Calculated properties

Compound	Symmetry	Case	Functional	Remark	Result
Pu3Sn	P4mm	+1.5% biaxial strain in the (100) plane	MACE-MPA-0 (machine-learned potential)	-	volume 26.2 Å³ per atom
Cs4WO5	I4	-	DFT-PBEsol	-	mean electron mass 0.50 electron masses
In₃P₂Sb	#139	-	optB86b-vdW	-	density of states within about 0.2 eV of the Fermi level 0.535 states/eV per atom
WAsBi	#139	-	DFT-HSE06	doubtful: it includes the strain energy of another functional's geometry	energy of formation 0.18 eV per atom
KNa₂YCl₆	#146	-1.5% equibiaxial strain in (0001)	MACE-MPA-0 (machine-learned potential)	-	energy relative to the unstrained cell 1.222 meV/atom; mean in-plane stress, positive in tension -0.440 GPa
HgP₂	#194	+3% equibiaxial strain in (0001)	HSE06+D3	-	strain normal to the (0001) plane -0.836 %
ordered In₀.₄Al₀.₂Ga₀.₄P₀.₈As₀.₂	#8	uniaxial strain ∥ [100]: +2.4%	DFT-PBEsol	-	mean electron mass 0.08 electron masses
Sc₂FeVO₆	#146	-	DFT-r2SCAN	-	volume 10.8 Å³ per atom
Ga2AlAsP2	C2221	-	DFT-PBEsol	-	energy of formation -0.42 eV per atom
RuNi₅Cu₂	#187	-	PET-OMat-S (machine-learned potential)	-	lowest optical phonon at the zone centre (negative if imaginary) 46.31 cm⁻¹
NbPt₂SSe₅	#156	under 2 GPa	r2SCAN+D3(BJ)	-	volume 20.3 Å³ per atom
CrZrN₂	#12	spiral order, spins rotating in 120° steps	BLYP	-	net moment 0.00 μB per atom
CaAgO₂	#123	-	TPSS	-	density of states within about 0.2 eV of the Fermi level 0.335 states/eV per atom; mean Fermi velocity 5.568 10⁵ m/s
Pt2CuAl4	I4/mmm	-	DFT-PBEsol	without LO-TO splitting	top optical phonon 339 cm⁻¹
CrAl	#63	-	DFT-PBEsol	-	volume 12.9 Å³ per atom
Sc₄TaCd₅	#123	-	rev-vdW-DF2	-	density of states within about 0.2 eV of the Fermi level 0.978 states/eV per atom